Calculated properties

* tetragonal BaTiO3 [P4mm], Cu on Ti's site: r2SCAN (remark: the perfect host is probably unstable at 0 K; this charge state isn't settled) Bader charge of the Cu atom (defect charge +1) 1.49 e
* CuCl (110), top Cu atom (originally bonded to 3 Cl) carrying 1 OCH3 (the surface has 1 Cl fewer), 1.60 nm² cell: r²SCAN+rVV10 (remark: the whole slab distorted, so it may not be the real surface) Bader charge of the Cu atom 0.64 e, total Bader charge of the ligands -0.60 e, outward displacement of the Cu atom -0.31 Å, length of the Cu atom's shortest bond to the surface 2.14 Å, number of the Cu atom's remaining bonds to the surface 1
* stibnite diantimony trisulfide, Cu in an interstitial position: r²SCAN+rVV10 Bader charge of the Cu atom (defect charge +3) 0.61 e, Bader charge of the Cu atom (defect charge +1) 0.48 e, Bader charge of the Cu atom (defect charge -1) 0.43 e, Bader charge of the Cu atom (defect charge -3) 0.43 e
* CuCl2(001), top Cu atom (originally bonded to 4 Cl) carrying 1 SMe2, 1.67 nm² cell: r²SCAN+rVV10 (remark: a lower magnetic state may exist; a state may be metastable) Bader charge of the Cu atom 0.93 e, total Bader charge of the ligands 0.32 e, outward displacement of the Cu atom 1.49 Å, length of the Cu atom's shortest bond to the surface 2.28 Å, number of the Cu atom's remaining bonds to the surface 4